[GGA-PBEsol] Cu (copper) (Fm-3m), gold impurity atom on the (100) facet, stepped (9 -1 1) surface without reconstruction, 11.4 Å terraces, steps parallel to [011], one first-layer Cu at the terrace center replaced by Au for every 7.6 Å of step: perpendicular distance d⊥ above the bulk-terminated terrace = 0.18 Å, d_min(Au-Cu) = 2.58 Å